SiC₃ in P4̄m2 | PET-OMAD-S (machine-learned potential) | shear modulus (Hill average): 244.2 GPa | Young's modulus (Hill average): 563.5 GPa | elastic constant C11: 618.0 GPa | elastic constant C12: 7.25 GPa | elastic constant C13: 132.4 GPa | elastic constant C33: 685.6 GPa
ZnSiN₂ in R3m, (0001)-plane biaxial strain: -1.2% | PET-OMat-S+D3(BJ) (machine-learned potential) | lowest optical phonon at the zone centre (negative if imaginary): 158.4 cm⁻¹